formula  space group  system  method  remark  result
wurtzite GaN  P63mc, No. 186  Ga vacancy complexed with interstitial F, net spin 2 μB at charge 0 and 1 μB at charge -1  HSE06  the same atoms are lower as another defect; the spin is unsure; such energies were too low in their lab check  vertical emission energy if radiative (electron capture at charge 0) 1.05 eV; vertical photoionization energy (electron release from charge -1) 2.16 eV; vertical emission energy if radiative (hole capture at charge -1) 1.06 eV; vertical photoionization energy (hole release from charge 0) 2.16 eV
SiMe3Cl adsorbed on zinc-blende ZnS(110), with one H2S for each top Zn, a third of them split into SH and H  -  coverage 0.82 per nm², intact  r2SCAN+rVV10  -  shortest nonbonded distance from adsorbate Cl to surface H 2.84 Å; largest change in Si-Cl bond length on adsorption 0.019 Å
rutile SnO2  P42/mnm  Be migration by the interstitial mechanism, path: the lowest for long-range travel along one line, charge +2  r2SCAN  not checked against measurements  migration barrier 0.77 eV; migration volume (positive if pressure raises the barrier) 0.5 Å³; slope of the migration barrier with tensile biaxial strain in the (001) plane -45 meV/%; slope of the migration barrier with tensile strain under uniaxial stress along [100] (minimum over orientations) -21 meV/%; slope of the migration barrier with tensile strain under uniaxial stress along [100] (maximum over orientations) 3 meV/%
CoSi  P213, No. 198  isolated 3.07 nm thick (100) slab, 56 atomic layers, both faces Co/Si-terminated and cut 1.32 Å above the next Co/Si layer  r2SCAN  magnetic here, unlike the bulk, perhaps spuriously; functionals differ widely on its moments  largest atomic magnetic moment 1.30 μB; lowest atomic magnetic moment (negative if opposed to the largest) -0.10 μB; net sum of the atomic magnetic moments (per 56-atom cell) 5.44 μB
B4 ZnO  -  Cu incorporated on the Zn sublattice complexed with Na incorporated on the Zn sublattice, in its lowest form at each charge  DD-r2SCAN  not checked against measurements  relaxation volume (charge 0) 4.1 Å³; slope of the formation energy with tensile biaxial strain in the (001) plane (charge 0) -52 meV/%; slope of the formation energy with tensile strain under uniaxial stress along [100] (charge 0, minimum over orientations) -22 meV/%; slope of the formation energy with tensile strain under uniaxial stress along [100] (charge 0, maximum over orientations) 1 meV/%
O-deficient, N-doped tetragonal HfO2 (P42/nmc) with 3.12% N on anion sites and 1.56% compensating vacancies on O sites  -  clamped to the polar phase's (001) plane at 0% biaxial strain, in its own lowest orientation, Hf32O61N2 cell  PBEsol  the same calculation in r2SCAN+rVV10 missed its lab check; the tetragonal cell is distorted, and is tetragonal only on average  energy relative to the polar Pca21 film 56.3 meV per formula unit
tetragonal TiSrO3  -  Os incorporated on the Ti sublattice, charge +3, spin 1/2, about C1 symmetry, nucleus: Os with 6 O at 1.82 to 1.89 Å, part of the defect and with the most spin  HSE06  transition-metal guests' couplings missed their lab check; much of the isotropic part may be the PAW potential's error; the PAW potential made test molecules' isotropic parts too large; some of the distortion may be the host's own; the orbital term is left out, and may be large; the isotropic part lacks core polarization; in a test radical the isotropic part was over 25% off the all-electron value  principal ¹⁸⁹Os hyperfine value (smallest in size) -245 MHz; principal ¹⁸⁹Os hyperfine value (middle in size) -246 MHz; principal ¹⁸⁹Os hyperfine value (largest in size) -472 MHz
monoclinic (P21/c) HfO2 with S on 3.12% of the anion sites  -  stress-free, Hf32O62S2 cell  r2SCAN+rVV10  -  mean Born effective charge of Hf 5.16 e; mean Born effective charge of O -2.60 e; mean Born effective charge of S -1.91 e